Task: estimate the DFT (r2SCAN) result for the (10-11) surface of Zr2Mn3Ni [R-3m].
Answer: adsorption energy of COOH calculated with the r²SCAN functional -2.85 eV, adsorption energy of HCOO calculated with the r²SCAN functional -3.77 eV and ΔE_ad(COOH) − ΔE_ad(HCOO) from DFT with r²SCAN 0.92 eV

Task: estimate the DFT (r2SCAN) result for Au₁₁SrGe [C2/m].
Answer: adsorption energy of COOH calculated with the r²SCAN functional -0.64 eV, adsorption energy of HCOO calculated with the r²SCAN functional -1.20 eV and ΔE_ad(COOH) − ΔE_ad(HCOO) from DFT with r²SCAN 0.56 eV

Task: estimate the DFT (r2SCAN) result for a (113̄) slab of Co₃ScP₂ [C2/m].
Answer: adsorption energy of COOH calculated with the r²SCAN functional -2.39 eV, adsorption energy of HCOO calculated with the r²SCAN functional -2.78 eV and ΔE_ad(COOH) − ΔE_ad(HCOO) from DFT with r²SCAN 0.389 eV

Q: What does DFT (r2SCAN) give for a (101̄) slab of Ni₅O₆ [C2/m]?
A: The adsorption energy of COOH calculated with the r²SCAN functional is -0.59 eV, the adsorption energy of HCOO calculated with the r²SCAN functional is -0.88 eV and the ΔE_ad(COOH) − ΔE_ad(HCOO) from DFT with r²SCAN is 0.294 eV.

Q: What does DFT (r2SCAN) give for the (11-20) surface of Fe7Ga3 [R-3m] (slab: large)?
A: The adsorption energy of COOH calculated with the r²SCAN functional is -1.58 eV, the adsorption energy of HCOO calculated with the r²SCAN functional is -2.04 eV and the ΔE_ad(COOH) − ΔE_ad(HCOO) from DFT with r²SCAN is 0.466 eV.